crystal & symmetry & case & theory & remark & result & lab value \\
\hline
Ba3Ti2SnO9 & Cmmm & [010], [100] shear strain component = +2.25% & r²SCAN & doubtful & hole effective mass (harmonic mean over directions) 1.255 mₑ & - \\
La2Y2Al2O9 & P3m1 & - & r²SCAN & doubtful & hole effective mass (harmonic mean over directions) 8.529 mₑ & - \\
InSe & - & sheet, +1.2% uniaxial strain in its plane, at right angles to a shortest lattice vector & GGA-PBE & doubtful & hole effective mass (harmonic mean over directions) 3.350 mₑ & - \\
21R-SiC & R3m & +1% biaxial strain in the (11-20) plane & PBE+D3 & - & hole effective mass (harmonic mean over directions) 0.689 mₑ; energy relative to the unstrained structure 3.591 meV per atom; average of the two in-plane principal stresses (tension taken as positive) 5.349 GPa & unstrained SiC (6H, P63mc): hole mass 1 m_e (single overall value) \\
KLiNb2O6 & R3 & - & r²SCAN & doubtful & hole effective mass (harmonic mean over directions) 2.708 mₑ & - \\
CuTaO3 & R-3c & - & GGA-PBEsol & doubtful & hole effective mass (harmonic mean over directions) 2.165 mₑ & - \\
RbLiSe & F-43m & - & GGA-PBE & doubtful & hole effective mass (harmonic mean over directions) 2.529 mₑ & - \\
MoSeTe & - & 2D sheet, under an in-plane biaxial strain of +3.6% & GGA-PBEsol & - & hole effective mass (harmonic mean over directions) 0.581 mₑ; energy relative to the unstrained structure 29.67 meV per atom; average in-plane stress σ2D (+ tensile, − compressive) 3.887 N/m & - \\
W2MoO9 & Cmmm & ε_biax = +1% in the (001) plane & GGA-PBEsol & doubtful: the gap is so narrow that the bands may be inverted & hole effective mass (harmonic mean over directions) 1.868 mₑ & - \\
Ba2ScNbO6 & Pmm2 & -1.2% biaxial strain in the (010) plane & GGA-PBEsol & doubtful & hole effective mass (harmonic mean over directions) 1.561 mₑ & - \\
wurtzite CdS & P63mc & - & rSCAN & - & hole effective mass (harmonic mean over directions) 0.390 mₑ & hole mass 0.8 m_e (density-of-states) \\
PbZn4Se5 & R3m & - & GGA-PBE & - & hole effective mass (harmonic mean over directions) 0.434 mₑ & - \\